Formula	Space group	Theory	Result	experiment
chromium(IV) oxide	#62	HSE06 hybrid DFT	computed min. direct gap 1.56 eV; ρ_calc 4.47 g/cm^3; formation energy ΔE_cp relative to the most competing phases 117 meV per atom	CrO2 (P42/mnm): density 4.8 g/cm³ (powder)
vacancy-ordered double perovskite potassium chlorostannate	#225	HSE06 hybrid DFT	computed min. direct gap 3.72 eV	-
ZnAlSbTe	#160	HSE06 hybrid DFT	computed min. direct gap 2.05 eV; computed E_gap with SO coupling 1.81 eV	-
ZrSnTe4	Cmc21	HSE06 hybrid DFT	computed min. direct gap 0.70 eV; computed E_gap with SO coupling 0.50 eV	-